crystal  space group  method  result
La₃NiGa₃Sn₂  No. 189  r²SCAN  electric field gradient (EFG) V_zz at tin nuclei -22.6 ×10²¹ V/m²; Sn quadrupolar asymmetry parameter η_Q 0.00
K₄Pu₃ZrO₁₂  No. 229  r²SCAN  magnetic moment per atom 0.00 Bohr magnetons per atom
Gd₃MnGaS₇  No. 173  r²SCAN  basal-plane hole effective mass 6.8 mₑ; c-axis hole mass m_h,c 3.0 mₑ
Ra2Ru7O18  P-1  r²SCAN  Bader volume averaged over Ra sites 25.1 Å3; Bader volume averaged over Ru sites 10.3 Å3; Bader volume averaged over O sites 11.7 Å3